Computed values

InSiTe3 (space group C2/m, #12), ultrathin sheet, 2 layers by HISS → CBM depth below vacuum 4.40 eV
ZrSnSSe3 (space group Pm, #6), ultrathin sheet, 1 layer by DFT (r2SCAN) (remark: doubtful) → CBM depth below vacuum 5.24 eV
AcCN2F (010) (space group P2_1/m, #11), 6.2 Å film by DFT (r2SCAN) → CBM depth below vacuum 1.00 eV
Hf2TiO6 (001) (space group P4_2/mnm, #136), 9.4 Å film by HLE17 → CBM depth below vacuum 3.72 eV